Simulation summary

DFT-r2SCAN gives Au3MnZn in P21/m a product of resistivity and electron mean free path along the least favourable axis of 25.1 ×10⁻¹⁶ Ω m².
DFT-r2SCAN gives Fe5Co3 in Immm a product of resistivity and electron mean free path along the least favourable axis of 13.1 ×10⁻¹⁶ Ω m² and a degree of spin polarization of the current of 84 %.